[r2SCAN with semicore states] melt-quenched amorphous InGaZnO4 (quench rate 270 K/ps), O atom (bonded to 1 In and 3 Zn at 1.89 to 2.17 Å) (the lower in coupling of 2 such), pristine structure from quench run 8 (remark: such values missed their lab check; a learned potential made the glass): oxygen-17 quadrupolar coupling C_Q = 2.58 MHz